Simulation summary

At the r²SCAN+rVV10 level, a free-standing 4-cation-layer (0001) slab of hexagonal P-3m1 La2O3 (indexing cell 3.9 × 3.9 × 6.1 Å, surface cell 2×2, HCl coverage per face: 3 per 53 Å²) (remark: not checked against measurements; the film left that phase as it relaxed, and what it became depends on the search; the phase may yet survive in DFT) shows an excess energy per surface area (mean of both faces, relative to the crystal and free HCl at 0 K) of -1.149 J/m², an energy relative to the bulk hexagonal (P-3m1) phase and free HCl at 0 K of -478.8 meV per cation and an energy change from the bare film (per HCl taken up, negative if favorable) of -2.359 eV. At the HISS level, Cl at an interstitial site in amorphous In-Ga-Zn oxide (In:Ga:Zn = 5:1:6 at. ratio) (remark: a learned potential made the glass; not checked against measurements; a lower hop is often missed; one hop doesn't show how mobile it is) shows a standard deviation over sites of the lowest single-hop barrier (charge -1, Cl moves to another place) of 0.52 eV. At the HSE06-D3(BJ)//r²SCAN+rVV10 with a CCSD(T) cluster correction level, the reaction O-H* + O-SiH3* → (O)2SiH2* + H2 (later ligand exchange; following O-H* + SiH3(NiPr2) → O-SiH3* + HNiPr2; the grafted Si is bonded to one O of the surface) on (101)-oriented alpha-cristobalite SiO2 with a silanol number of 4.9 OH/nm2 (all single silanols) (lateral cell size 1.63 nm²) (remark: r2SCAN+rVV10 missed its lab check on barriers) shows an activation barrier of 1.89 eV and a reverse barrier (from the adsorbed products) of 2.62 eV. According to r²SCAN+rVV10 on rev-vdW-DF2 geometries, an ordered monolayer of the thiol C12H23F3S (R-SH → RS* + ½ H2, R = 12,12,12-trifluorododecyl) on clean Rh(111) (coverage 3.22 molecules nm⁻², 1 per surface cell) (remark: this kind of calculation missed its lab check; such changes were mostly too negative) has a change in work function on coating of -0.21 eV. According to r²SCAN+rVV10, 2H-WSe2 (monolayer, free-standing), defect: NH3_Se (remark: the same atoms are lower as another defect; a lower bound, as the guest's own compounds aren't counted; not checked against measurements) has a formation energy when neutral (W-rich, with N from N2 gas and H from H2 gas) of 0.91 eV and a formation energy when neutral (Se-rich, with N from N2 gas and H from H2 gas) of 1.72 eV. According to LAK, interstitial O in a Mo(110)/m-HfO2(010)/Mo(110) stack (at a distance of 3.5 Å from the surface atomic plane of the electrode at interface 1, within monoclinic HfO2, areal concentration 9.4×10¹³ cm⁻²) (remark: one site in one model; the defect moves or rebonds away from this site; only one void was searched; not checked against measurements) has a formation energy at the electrode's Fermi level (against O2 molecules) of -4.64 eV. At the transition-state theory on r²SCAN+rVV10 level, a single Al adatom at an A-type step on Al(111) with Mg in every other edge site (remark: this method missed its lab check on barriers; the adatom is metastable, as it's lower once it enters or rearranges the surface; the added element's arrangement is assumed; the prefactor is assumed, and may be tenfold off) shows a rate per path of descending the step by exchange (25 °C) of 6.9e+10 s⁻¹ and a rate per path of descending the step by exchange (100 °C) of 1.5e+11 s⁻¹. According to harmonic transition-state theory on RPBE//rev-vdW-DF2, the reaction Ru(dmpd)2* → Ru(dmpd)* + dmpd* on Ru(10-15) precovered with 5.9 CO per nm² (1.69 nm² cell, dmpd: 2,4-dimethylpentadienyl) (remark: a lower path may have been missed; DFT didn't follow the whole path; may be too fast, as any rise to the separated fragments isn't counted; the reactant is unbound in this method, so this means little) has a log10 of the forward rate constant in s⁻¹ (200 °C) of 13.0, a log10 of the forward rate constant in s⁻¹ (300 °C) of 13.1 and a log10 of the forward rate constant in s⁻¹ (400 °C) of 13.1. At the PBEsol ΔSCF on r²SCAN+rVV10 geometries level, an F atom (bonded to C; F-C 1.36 Å; one of 3 alike) of intact adsorbed hexafluoroacetylacetone (enol) on HfO2(001) (monoclinic, clean surface) (adsorption density 0.95 nm⁻²) (remark: not checked against measurements; the surface is metastable, as it has a lower form; at best metastable, as a reacted form is lower; a bond of the surface opens) shows a core-level F 1s binding-energy shift (relative to F bonded to C in gaseous Hhfac, F-C 1.35 Å) of -1.09 eV. At the LAK on r²SCAN geometries level, cubic BN (F-43m) doped with Se on 1.56% of the N sites (1.3×10²¹ cm⁻³) (periodic neutral impurities, r2SCAN lattice of the undoped host, spin-orbit coupling neglected) (remark: the same calculation in HSE06 missed its lab check) shows a computed change in the band gap (undoped host with as many electrons in jellium) of -0.022 eV, an optical effective mass (undoped host with as many electrons in jellium) of 0.425 m_e and a unscreened plasma energy (undoped host with as many electrons in jellium) of 2.08 eV. At the PBE0-D3(BJ)/SMD//B3LYP-D4 level, aqueous H2SO5 oxidation of Si–H in Si(OSiH3)(SiH3)2-H, a native-oxide-on-silicon cluster model (3 extra waters included explicitly, relative to the preassociated etchant at 1 M, single-step oxidation path) (remark: this method missed its lab check) shows a Gibbs energy of the reactant complex relative to the separated reactants (25 °C) of 27.4 kJ/mol, a Gibbs energy of the transition state relative to the separated reactants (Si-O forms, H-O forms, Si-H breaks, O-O breaks and H transfer, 25 °C) of 120.9 kJ/mol and a Gibbs energy of the product complex relative to the separated reactants (25 °C) of -421.3 kJ/mol. At the PBEsol on HSE06 geometries level, the (Si_Hf–Sc_Hf) defect complex in ordered Hf0.5Zr0.5O2 (Pc) (polar orthorhombic phase, Hf and Zr in alternate (001) planes, charge 0, spin 1/2, about C1 symmetry, nucleus: O with 1 Sc at 2.04 Å, 1 Zr at 2.10 Å and 1 Hf at 2.17 Å, 2.93 Å from the atom with the most spin) (remark: a lower, rearranged state exists) shows an isotropic ¹⁷O hyperfine coupling a of -3.70 MHz, an axial ¹⁷O hyperfine coupling b (A∥ = a + 2b) of -5.48 MHz, a quadrupole coupling eQVzz/h of ¹⁷O of 1.16 MHz and a net spin on the atom (in its Voronoi cell) of 0.034 electrons. At the HSE06 level, an O atom (bonded to 3 Hf at 2.00 to 2.14 Å; 2.7 Å from the defect's centre; 5.0 Å into the amorphous HfO2 from the interface) at interstitial H (charge +1; 5.7 Å into the amorphous HfO2 from the interface) in a stack of amorphous InGa3Zn2O8 capped with amorphous HfO2 (remark: one small model of the interface; includes a wider rearrangement of the stack) shows an intrinsic-atomic-orbital (IAO) charge of O (ground state) of -0.74 e. According to HISS, Ge on Si's site near the interface of SiO2 on Si0.5Ge0.5(001) strained to Si (distance to interface 1 = 1.2 Å, in a-SiO2, O coordination number 4) (remark: one site in one model; shallow levels aren't counted) has a stable charge across the gap of Si0.5Ge0.5 of 0.00 e. According to r²SCAN+rVV10, the reaction SiMe3(NMe2) → SiMe3* + NMe2* (dissociative adsorption) on clean Ir(111) (lateral cell area of 1.02 nm²) (remark: a structure isn't fully relaxed) has a zero-point correction to the activation barrier (from the adsorbed state) of -0.04 eV, a zero-point correction to the transition-state energy (relative to the separated reactants) of -0.06 eV, a zero-point correction to the adsorption energy before reaction of -0.02 eV and a zero-point correction to the reaction energy (from the separated reactants to the product) of -0.04 eV. According to HSE06, an Ag_Ti center in tetragonal strontium titanium oxide (I4/mcm) (charge 0, spin 1/2, about C1 symmetry, nucleus: O with 1 Ti at 1.87 Å, 1 Ag at 2.10 Å and 3 Sr at 2.57 to 2.78 Å, 2.1 Å from the atom with the most spin) (remark: this charge is never the stable one; some of the distortion may be the host's own) has a principal ¹⁷O hyperfine value (smallest in size) of -51.3 MHz, a principal ¹⁷O hyperfine value (middle in size) of -51.4 MHz, a principal ¹⁷O hyperfine value (largest in size) of -156 MHz and a core-polarization part of the isotropic ¹⁷O hyperfine coupling of 29.7 MHz.